Compound	Symmetry	Case	Functional	Remark	Result
HfSiO4	I4_1/amd, tetragonal	substitutional Ti on the Hf site (Ti(Hf))	DFT-HSE06	this charge state isn't settled	nearest-neighbour Ti–O distance, charge state -2 2.11 Å; Ti dopant offset from the lattice site at q = -2 0.16 Å
ordered Hf0.5Zr0.5O2	P-1, triclinic	substitutional Ti on the Hf site (Ti(Hf)), an ordered alloy	DFT-HSE06	this charge state isn't settled	nearest-neighbour Ti–O distance, charge state -2 2.14 Å; Ti dopant offset from the lattice site at q = -2 0.05 Å
Y3Al5O12 garnet	-	Ti interstitial defect (Ti(i))	DFT-HSE06	-	nearest-neighbour Ti–O distance, charge state +4 1.79 Å; nearest-neighbour Ti–O distance, charge state +3 1.78 Å; nearest-neighbour Ti–O distance, charge state +2 1.93 Å; nearest-neighbour Ti–O distance, charge state 0 2.10 Å; nearest-neighbour Ti–O distance, charge state -2 2.12 Å
zeta-Nb2O5	-	Ti interstitial defect (Ti(i))	DD-RSH-CAM	this charge state isn't settled	nearest-neighbour Ti–O distance, charge state +4 1.83 Å; nearest-neighbour Ti–O distance, charge state +3 1.93 Å; nearest-neighbour Ti–O distance, charge state +2 1.94 Å
rutile SnO2	P42/mnm	Ti on Sn's site	DD-RSH-CAM	-	nearest-neighbour Ti–O distance, charge state +2 1.83 Å; Ti dopant offset from the lattice site at q = +2 0.32 Å; nearest-neighbour Ti–O distance, charge state +1 1.83 Å; Ti dopant offset from the lattice site at q = +1 0.20 Å; nearest-neighbour Ti–O distance, charge state 0 1.98 Å; Ti dopant offset from the lattice site at q = 0 0.00 Å
alpha-Al2O3	R-3c	interstitial Ti	DD-RSH-CAM	the guest may have taken a host atom's site	nearest-neighbour Ti–O distance, charge state +4 1.80 Å; nearest-neighbour Ti–O distance, charge state +3 1.91 Å
monoclinic ZrO2	P2_1/c, monoclinic	Ti interstitial defect (Ti(i))	DD-RSH-CAM	-	nearest-neighbour Ti–O distance, charge state -2 2.03 Å
Ti on W's site beside O on Se's site in free-standing monolayer 2H-WSe2	-	-	DFT-HSE06	such sites, shapes and spins missed their lab check	nearest-neighbour Ti–O distance in charge state +1 1.94 Å; q_Bader(Ti), charge state +1 1.71 e; nearest-neighbour O–Ti distance in charge state +1 1.94 Å; q_Bader(O), charge state +1 -1.19 e; nearest-neighbour Ti–O distance in charge state 0 1.97 Å; q_Bader(Ti), charge state 0 1.71 e